{"formula": "LiF(100) surface", "case": "ligand transfer F* + Al(NMe2)3 → NMe2* + AlF(NMe2)2, which hands NMe2 to a top Li atom (originally bonded to 5 F), 1.18 nm² supercell", "xc": "r²SCAN+rVV10", "remark": "the saddle may be that of another motion", "r(N-Li) at the TS, bond formed [Å]": 1.88, "r(Al-F) at the TS, bond formed [Å]": 1.78, "Al-N separation at the saddle point (bond broken in the reaction) [Å]": 3.46, "F-Li separation at the saddle point (bond broken in the reaction) [Å]": 2.33, "lower bound on the magnitude of the transition-state imaginary frequency [cm⁻¹]": 103}